Simulation summary

formula	space group	case	theory	Sn isomer shift relative to CaSnO3 or SnO2 [mm/s]	tin quadrupole splitting Δ [mm/s]	electric field gradient Vzz at Sn [×10²¹ V/m²]	(Vxx − Vyy)/Vzz at the Sn site
CaH2SnSr2	#63	Sn-119 Moessbauer spectrometry	r²SCAN+rVV10	1.82	0.54	-6.15	0.60